Q: What does r2SCAN+rVV10 give for the neodymium gold antimonide NdAuSb2 [P4/nmm]?
A: The DOS at the Fermi level is 0.29 per eV per atom.

Q: What does r2SCAN meta-GGA give for Sc2Co3Al9 [Cmcm]?
A: The DOS at the Fermi level is 0.41 per eV per atom.

Task: estimate the r2SCAN meta-GGA result for Nb6MnSn [Pm-3].
Answer: DOS at the Fermi level 0.90 per eV per atom

Q: What does r2SCAN meta-GGA give for Rh4PtZn2Sn [P4/mmm]?
A: The DOS at the Fermi level is 0.47 per eV per atom.

Q: What does r2SCAN meta-GGA give for Sc2Ni2Sn intermetallic [Immm]?
A: The DOS at the Fermi level is 0.62 per eV per atom.

Q: What does r2SCAN meta-GGA give for Ti4IrS8 [C2/m]?
A: The DOS at the Fermi level is 0.48 per eV per atom.

Q: What does r2SCAN meta-GGA give for Rh2ZrAl intermetallic [P4/mmm]?
A: The DOS at the Fermi level is 0.51 per eV per atom.

Task: estimate the r2SCAN meta-GGA result for Ba3RhIn intermetallic [C2/m].
Answer: DOS at the Fermi level 0.49 per eV per atom